delafossite silver aluminum oxide (space group #166) by r2SCAN0 -> calculated E_g (direct) 5.237 eV
Cd5SSeTe3 (space group R3m), +1.6% uniaxial strain along [0001], other dimensions held by mTASK -> calculated E_g (direct) 1.510 eV
In2Mg2CaN4 (space group #8) by HSEsol -> calculated E_g (direct) 1.595 eV
Mg2As2O7 (magnesium pyroarsenate) (space group #12), at a pressure of 15 GPa by HSE06 -> calculated E_g (direct) 6.206 eV
PtSnS2Te2 (space group #10) by LDA (remark: doubtful: the gap is so narrow that the bands may be crossed or inverted) -> calculated E_g (direct) 0.195 eV
ScHfTaO6 (space group P42nm), +1.5% uniaxial strain along [100] by CAM-B3LYP -> calculated E_g (direct) 8.417 eV
Al5In2Sb4As3 (space group #160) by r2SCAN -> calculated E_g (direct) 0.730 eV
RbBa2TaO5 (space group Immm), +1.6% biaxial strain in the (010) plane, other dimensions held by r2SCANh -> calculated E_g (direct) 4.439 eV